Simulation summary

We ran r2SCAN on OsCoSn4 (#97) and found that its calculated band gap is 0.00 eV.